{"formula": "ordered Sn0.5Ge0.25Si0.25", "sg": "Pmm2, no. 25", "case": "(001) plane strained biaxially by +0.75%", "xc": "HSE06 hybrid DFT", "energy relative to the unstrained structure [meV atom⁻¹]": 0.982, "mean biaxial stress (tension positive) [GPa]": 0.757}
{"formula": "elemental fluorine", "sg": "I4/m, no. 87", "case": "under 0.5 GPa", "xc": "HSE06+D3(BJ)", "computed minimum direct band gap [eV]": 6.848}
{"formula": "TiHf2SiC4", "sg": "P3m1, no. 156", "xc": "DFT (PBEsol)", "harmonic average of the effective mass of holes over crystal directions [m₀]": 2.955, "G_VRH [GPa]": 45.85, "modulus of elasticity (Hill average) [GPa]": 126.0, "c11 [GPa]": 242.9, "c12 [GPa]": 121.5}
{"formula": "YSc2AlN4", "sg": "Cmmm", "xc": "v2-sregTM", "CBM effective mass [m₀]": 0.28}